First-principles data

[Eliashberg theory (on r2SCAN's linear response, with PBEsol's spin-orbit correction)] Ga2SnGe5 (space group P-42m), spin-orbit: if heavy: clean-limit coherence length (r2SCAN, with any SOC correction) = 299 nm, relative spread of the superconducting gap over the Fermi surface (r2SCAN, with any SOC correction) = 9 %, λ⟨ω²⟩ (r2SCAN, with any SOC correction) = 184 meV²